{"formula": "AgGeMg", "sg": "#216", "case": "spin polarisation off", "xc": "PBE", "enthalpy of formation [eV/atom]": -0.07}
{"formula": "Li9MoO32Tc7", "sg": "#8", "xc": "r2SCAN", "enthalpy of formation [eV/atom]": -1.83}
{"formula": "ZnTiF6 (zinc fluorotitanate)", "sg": "#148", "xc": "r2SCAN", "enthalpy of formation [eV/atom]": -3.29}
{"formula": "KCd2Bi2", "sg": "Pnma", "case": "no spin", "xc": "r2SCAN", "enthalpy of formation [eV/atom]": -0.22}